Computed values

- Li₅InTe₃ (space group Pnma, orthorhombic), tellurium vacancy defect (VTe): r2SCAN+rVV10, against HSE06's band edges defect's donor level, below the conduction-band bottom 1.02 eV, defect's deepest level, from the nearer band edge 0.97 eV
- double perovskite Ca₂MgWO₆, chlorine interstitial (Clᵢ): r2SCAN, against HSE06's band edges defect's donor level, below the conduction-band bottom 2.79 eV, defect's acceptor level, above the valence-band top 3.24 eV, defect's deepest level, from the nearer band edge 2.06 eV
- SiSe (space group Cmc2₁, orthorhombic), hydrogen interstitial (Hᵢ): r2SCAN+rVV10, against HSE06's band edges defect's donor level, below the conduction-band bottom 0.68 eV, defect's acceptor level, above the valence-band top 0.34 eV, defect's deepest level, from the nearer band edge 0.34 eV, formation energy of interstitial H⁺ at the valence-band top 1.41 eV
- CaMgHf₂O₆ (space group Pmc2₁, orthorhombic), copper interstitial (Cuᵢ): r2SCAN, against HSE06's band edges defect's donor level, below the conduction-band bottom 1.64 eV, defect's acceptor level, above the valence-band top 4.68 eV, defect's deepest level, from the nearer band edge 1.97 eV